{"formula": "Sr2B5O9(OH)·H2O", "sg": "P1", "xc": "an optimally tuned hybrid (PBE-based)", "short-range HFX fraction αSR (tuned) [%]": 39.5, "Wannier spread Ω of the orbital used for tuning [Å²]": 0.96}
{"formula": "Zn9Ge8Ta2O30", "sg": "R3", "xc": "an optimally tuned hybrid (PBE-based)", "short-range HFX fraction αSR (tuned) [%]": 25.3, "Wannier spread Ω of the orbital used for tuning [Å²]": 1.08}
{"formula": "AlC6Cs2MnN6", "sg": "#225", "xc": "an optimally tuned hybrid (PBE-based)", "short-range HFX fraction αSR (tuned) [%]": 7.0, "Wannier spread Ω of the orbital used for tuning [Å²]": 4.41}
{"formula": "AsGe2N39Si18Zn20", "sg": "#1", "xc": "an optimally tuned hybrid (PBE-based)", "short-range HFX fraction αSR (tuned) [%]": 33.2, "Wannier spread Ω of the orbital used for tuning [Å²]": 2.49}
{"formula": "HfO4Rb2", "sg": "#15", "xc": "an optimally tuned hybrid (PBE-based)", "short-range HFX fraction αSR (tuned) [%]": 37.1, "Wannier spread Ω of the orbital used for tuning [Å²]": 1.68}
{"formula": "O3TiTl2", "sg": "#62", "xc": "an optimally tuned hybrid (PBE-based)", "short-range HFX fraction αSR (tuned) [%]": 19.0, "Wannier spread Ω of the orbital used for tuning [Å²]": 1.70}
{"formula": "Al5As3S3", "sg": "#33", "xc": "an optimally tuned hybrid (PBE-based)", "short-range HFX fraction αSR (tuned) [%]": 39.2, "Wannier spread Ω of the orbital used for tuning [Å²]": 1.99}
{"formula": "HfLu2O4Se", "sg": "#166", "xc": "an optimally tuned hybrid (PBE-based)", "short-range HFX fraction αSR (tuned) [%]": 37.1, "Wannier spread Ω of the orbital used for tuning [Å²]": 2.40}
{"formula": "Al2Cd2O5", "sg": "#9", "xc": "an optimally tuned hybrid (PBE-based)", "short-range HFX fraction αSR (tuned) [%]": 26.5, "Wannier spread Ω of the orbital used for tuning [Å²]": 1.03}
{"formula": "AlSiTe", "sg": "#166", "xc": "an optimally tuned hybrid (PBE-based)", "short-range HFX fraction αSR (tuned) [%]": 21.1, "Wannier spread Ω of the orbital used for tuning [Å²]": 2.28}
{"formula": "Ca6Cd2As2S5", "sg": "R-3m", "xc": "an optimally tuned hybrid (PBE-based)", "short-range HFX fraction αSR (tuned) [%]": 24.4, "Wannier spread Ω of the orbital used for tuning [Å²]": 4.00}
{"formula": "B8Nb7O32Re", "sg": "#121", "xc": "an optimally tuned hybrid (PBE-based)", "short-range HFX fraction αSR (tuned) [%]": 15.2, "Wannier spread Ω of the orbital used for tuning [Å²]": 4.95}
{"formula": "Al3Cs6F14H4Rb3", "sg": "#71", "xc": "an optimally tuned hybrid (PBE-based)", "short-range HFX fraction αSR (tuned) [%]": 44.6, "Wannier spread Ω of the orbital used for tuning [Å²]": 5.50}
{"formula": "O13P4Pb3", "sg": "#1", "xc": "an optimally tuned hybrid (PBE-based)", "short-range HFX fraction αSR (tuned) [%]": 32.2, "Wannier spread Ω of the orbital used for tuning [Å²]": 1.02}
{"formula": "BaLaO6RhTi", "sg": "#11", "xc": "an optimally tuned hybrid (PBE-based)", "short-range HFX fraction αSR (tuned) [%]": 15.5, "Wannier spread Ω of the orbital used for tuning [Å²]": 1.15}
{"formula": "Al2CdSb4Si", "sg": "#121", "xc": "an optimally tuned hybrid (PBE-based)", "short-range HFX fraction αSR (tuned) [%]": 27.5, "Wannier spread Ω of the orbital used for tuning [Å²]": 4.82}